Computed values

* FeV2S6 in C2/m: r2SCAN+D3(BJ) (remark: doubtful) density of states within about 0.2 eV of the Fermi level 0.328 states/eV per atom
* Ba2UAg2S5 in C2/m: PBEsol density 6.085 g/cm³, mean distance to the nearest neighbour 2.634 Å, lattice constant a 13.70 Å, lattice constant b 4.116 Å, lattice constant c 9.769 Å, β of the conventional cell 118.2 °
* IrPd2 in I4/mmm, under 4 GPa: PBEsol density of states within about 0.2 eV of the Fermi level 1.734 states/eV per atom, mean Fermi velocity 3.297 10⁵ m/s
* NaRuFeP2 in F222, ordered variant in I-4m2: PET-OMat-S (machine-learned potential) volume 14.9 Å³ per atom